{"formula": "RbBi2", "sg": "Fd-3m", "case": "+2% biaxial strain in the (001) plane", "xc": "DFT-PBE", "energy relative to the unstrained cell [meV/atom]": 1.684, "mean in-plane stress, positive in tension [GPa]": 0.522}
{"formula": "VSnS4", "case": "free-standing 2D crystal, ε_biax = +2% in plane", "xc": "PET-OMat-S (machine-learned potential)", "energy relative to the unstrained cell [meV/atom]": 7.235, "mean in-plane stress, positive in tension [N/m]": 1.526}